First-principles data

crystal & space group & case & method & remark & result \\
\hline
Li2TiSnO2(AsO4)2 & P21/m & (001) surface, against: Si & band alignment (HSE06, as a correction to r²SCAN+rVV10) & from the mean of two faces 0.6 eV apart; about 1.2 eV more on a face of like energy & HSE06 hole barrier Φ$_{h}$ from Si at the lowest-energy surface 2.38 eV \\
monoclinic Sr$_{2}$BiTaO$_{6}$(100) & No. 14 & against: Si & band alignment (HSE06, as a correction to r²SCAN+rVV10) & about 0.6 eV less on a face of like energy & HSE06 hole barrier Φ$_{h}$ from Si at the lowest-energy surface -0.64 eV; minimum band offset relative to silicon (HSE06) -0.64 eV \\